Calculated properties

revTPSS run on LuGa₂Al₂ (space group I4/mmm, #139) finished: density of states within about 0.2 eV of the Fermi level = 0.379 states/eV per atom
MS-B86bl run on CaCoPt₂Ga₄ (space group R3̄m, #166) finished: density of states within about 0.2 eV of the Fermi level = 0.362 states/eV per atom, spin polarisation near the Fermi level = -9.12 %, largest spin moment on one atom = 1.285 μB
LAK run on niobium metal (Nb), -3% uniaxial strain along [001] finished: density of states within about 0.2 eV of the Fermi level = 1.531 states/eV per atom, mean Fermi velocity = 5.401 10⁵ m/s, energy relative to the unstrained cell = 8.262 meV/atom, uniaxial stress, positive in tension = -4.154 GPa
hybrid DFT (HSE06) run on Hf₃CoBi (space group P2₁/m, #11) finished: density of states within about 0.2 eV of the Fermi level = 0.579 states/eV per atom
WC run on Hf₂GeSi₂ (space group P4/mbm, #127) finished: density of states within about 0.2 eV of the Fermi level = 0.682 states/eV per atom
BLYP run on Mn₆PtAl (space group Pm3̄, #200) finished: density of states within about 0.2 eV of the Fermi level = 1.322 states/eV per atom, spin polarisation near the Fermi level = -1.65 %, largest spin moment on one atom = 3.067 μB
optB88-vdW run on Ta₂NbAl₅ (space group I4/mmm, #139) finished: density of states within about 0.2 eV of the Fermi level = 0.351 states/eV per atom
DFT (PBEsol) run on Nb4Ag3 (space group P6/mmm), on the lattice of Nb4Cu3 finished: density of states within about 0.2 eV of the Fermi level = 0.853 states/eV per atom, shear modulus (Hill average) = 98.60 GPa, Young's modulus (Hill average) = 268.9 GPa, elastic constant C11 = 504.6 GPa, elastic constant C12 = 315.7 GPa, elastic constant C13 = 199.8 GPa
DFT (PBEsol) run on W₃Pt (space group Pm3̄n, #223), -1% biaxial strain in the (001) plane finished: density of states within about 0.2 eV of the Fermi level = 0.877 states/eV per atom, energy relative to the unstrained cell = 6.973 meV/atom, mean in-plane stress, positive in tension = -7.276 GPa
r2SCAN+rVV10 run on MgY₂ (space group I4/mmm, #139), on the lattice of MgLa2 finished: density of states within about 0.2 eV of the Fermi level = 1.600 states/eV per atom, mean Fermi velocity = 1.972 10⁵ m/s
optB88-vdW run on Tl₅Sn₃ (space group P4/mmm, #123) finished: density of states within about 0.2 eV of the Fermi level = 0.516 states/eV per atom
DFT (PBEsol) run on LaIrAl (space group P6̄2m, #189) finished: density of states within about 0.2 eV of the Fermi level = 0.716 states/eV per atom